Calculated properties

formula	system	functional	remark	E_ads for reactive adsorption from the gas phase (negative if exothermic) [eV]
SiH2(NHtBu)2 adsorbed on fluorinated bixbyite In2O3(111), with 3.4 bridging F per nm²	coverage 0.56 per nm², reacted: split into SiC8H21N2 (on In and O) and H (on O), 1 Si-H bond opened	r2SCAN+rVV10	not checked against measurements; electrons probably enter the slab's conduction band, so it's sensitive to the cell and method; other products may be lower	-2.70
CF adsorbed on the α-cristobalite SiO₂ (101) surface with 2.4 OSiMe3 nm⁻² and 2.4 OH nm⁻²	coverage 0.61 per nm², reacted: C2H3F (with CH3 from the surface, on Si)	ωB97M-V//r2SCAN+rVV10	not checked against measurements; one of several forms of this termination; other products may be lower	-2.99
HBr adsorbed on β-Si3N4(0001) with 6.0 Si-H and 6.0 NH per nm²	coverage 0.67 per nm², reacted: split into Br (unbound) and H (on N), 1 Br-H bond opened	rev-vdW-DF2//r2SCAN+rVV10	not checked against measurements; other products may be lower	-0.63
SiMe3(NMe2) adsorbed on Ge(100)-(2×1), with one SH and one H on each dimer, and every SH on the same side of the row	coverage 0.78 per nm², reacted: SiC5H16N (with H from the surface, unbound)	HSE06-D3//r2SCAN+rVV10	not checked against measurements; other products may be lower	-0.88